Compound & Space group & System & Theory & Result & measured \\
\hline
Ca$_3$BN$_3$ & No. 123 & - & DFT (r2SCAN) & volumetric mass density 2.82 g/cm³; ΔE vs. competing phases -53 meV per atom; atomization energy per atom 5.10 eV/atom & - \\
Co$_{23}$Rh$_{24}$AuAs$_{24}$ & No. 6 & - & DFT (r2SCAN) & volumetric mass density 10.27 g/cm³; ΔE vs. competing phases 137 meV per atom; atomization energy per atom 4.55 eV/atom; density of states at the Fermi energy 0.53 per eV per atom & - \\
inverse spinel MgIn$_2$O$_4$ & No. 91 & - & DFT (r2SCAN) & volumetric mass density 6.04 g/cm³; ΔE vs. competing phases 27 meV per atom; atomization energy per atom 4.69 eV/atom & - \\
Ba$_{16}$Mn$_7$SnO$_{32}$ & No. 12 & - & r2SCAN+U & volumetric mass density 6.41 g/cm³; ΔE vs. competing phases 23 meV per atom & - \\
In$_2$GaAs$_3$ & No. 119 & - & r2SCAN+rVV10 & volumetric mass density 5.54 g/cm³; ΔE vs. competing phases 21 meV per atom; atomization energy per atom 3.28 eV/atom & - \\
Ba$_3$TaAs$_3$O & No. 62 & - & r2SCAN+rVV10 & volumetric mass density 5.47 g/cm³; ΔE vs. competing phases -65 meV per atom; atomization energy per atom 5.08 eV/atom & - \\
NaInSi$_2$O$_6$ & No. 15 & - & DFT (r2SCAN) & volumetric mass density 4.14 g/cm³; ΔE vs. competing phases -22 meV per atom; atomization energy per atom 5.60 eV/atom & density = 4.13 g/cm³ (pyroxene, calculated from X-ray cell) \\
SrAu$_2$ & No. 74 & - & r2SCAN+rVV10 & volumetric mass density 11.06 g/cm³; ΔE vs. competing phases -59 meV per atom; atomization energy per atom 3.95 eV/atom; density of states at the Fermi energy 0.28 per eV per atom & - \\
Bi2Nb3S6 & P63/mcm & - & r2SCAN+rVV10 & volumetric mass density 5.95 g/cm³; ΔE vs. competing phases -30 meV per atom; atomization energy per atom 5.06 eV/atom; density of states at the Fermi energy 0.34 per eV per atom & - \\
Pb$_{15}$OsTe$_{24}$ & No. 1 & - & r2SCAN+rVV10 & volumetric mass density 7.92 g/cm³; ΔE vs. competing phases 122 meV per atom; atomization energy per atom 3.14 eV/atom & - \\
Cu$_{16}$H & No. 229 & spin-paired calculation & DFT (r2SCAN) & volumetric mass density 9.13 g/cm³; atomization energy per atom 3.77 eV/atom; density of states at the Fermi energy 0.266 per eV per atom & - \\
AgIn$_2$AlAs$_2$Te$_2$ & No. 115 & - & r2SCAN+rVV10 & volumetric mass density 5.49 g/cm³; ΔE vs. competing phases 32 meV per atom; atomization energy per atom 3.29 eV/atom & - \\
Y3AlC & Pm-3m & - & r2SCAN+rVV10 & volumetric mass density 4.38 g/cm³; ΔE vs. competing phases -92 meV per atom; atomization energy per atom 5.44 eV/atom; density of states at the Fermi energy 0.09 per eV per atom & - \\
Sc$_3$Zr$_2$N$_4$ & No. 12 & - & DFT (r2SCAN) & volumetric mass density 5.27 g/cm³; ΔE vs. competing phases 65 meV per atom; atomization energy per atom 6.60 eV/atom; density of states at the Fermi energy 0.29 per eV per atom & - \\
La4As2Br3 & P-3m1 & - & optB86b-vdW & volumetric mass density 5.69 g/cm³; ΔE vs. competing phases 5 meV per atom; density of states at the Fermi energy 0.50 per eV per atom & - \\
Y$_4$AsSe$_3$ & No. 139 & - & DFT (r2SCAN) & volumetric mass density 5.75 g/cm³; ΔE vs. competing phases 2 meV per atom; atomization energy per atom 5.37 eV/atom; density of states at the Fermi energy 0.40 per eV per atom & - \\